1. WZrSi<sub>2</sub>, slab cut parallel to the (010) plane, slab thickness of about 10 Å, surface indexed in the ordered cell: PBE+SOC electronic density of states near the Fermi level (within about 0.2 eV) 0.711 states/eV per atom
2. TaWMo2 [Cmm2], (010) surface, 11.4 Å film: DFT (r2SCAN) electronic density of states near the Fermi level (within about 0.2 eV) 0.657 states/eV per atom
3. AuAg3 [C2/m]: DFT (PBE) electronic density of states near the Fermi level (within about 0.2 eV) 0.243 states/eV per atom
4. MnAlGe (manganese aluminum germanide), slab cut parallel to the (100) plane, thickness t ≈ 8 Å: optB86b-vdW electronic density of states near the Fermi level (within about 0.2 eV) 0.664 states/eV per atom, spin polarization near the Fermi level -12.92 %, maximum local spin moment 2.543 μB
5. rock-salt titanium nitride [Fm-3m, #225]: LDA (VWN) electronic density of states near the Fermi level (within about 0.2 eV) 0.424 states/eV per atom, Fermi velocity averaged over the Fermi surface 7.033 10⁵ m/s
6. NbNiAl<sub>2</sub> [I-4m2, #119]: DFT (PBEsol) electronic density of states near the Fermi level (within about 0.2 eV) 0.872 states/eV per atom, Fermi velocity averaged over the Fermi surface 2.959 10⁵ m/s
7. (110) WMoN surface [Imma, #74], 4.5 Å thick film: DFT (r2SCAN) electronic density of states near the Fermi level (within about 0.2 eV) 0.851 states/eV per atom
8. Sc3Al [P63/mmc]: DFT (r2SCAN) electronic density of states near the Fermi level (within about 0.2 eV) 1.453 states/eV per atom
9. (100) WGeSi surface [I4mm, #107], 8.2 Å thick film: DFT (PBE) electronic density of states near the Fermi level (within about 0.2 eV) 0.557 states/eV per atom
10. (11-20) ZrNbC<sub>2</sub> surface [R-3m, #166], 9.6 Å thick film: DFT (PBEsol) electronic density of states near the Fermi level (within about 0.2 eV) 0.372 states/eV per atom
11. TiNiGe2 [Pmn21], (100) surface, 9.7 Å film: DFT-LDA electronic density of states near the Fermi level (within about 0.2 eV) 0.558 states/eV per atom
12. MnSn<sub>2</sub> (manganese distannide) [I4/mcm, #140], (101)-oriented surface, 4.1 Å thick film: DFT (PBEsol) electronic density of states near the Fermi level (within about 0.2 eV) 0.659 states/eV per atom, spin polarization near the Fermi level -13.36 %, maximum local spin moment 2.774 μB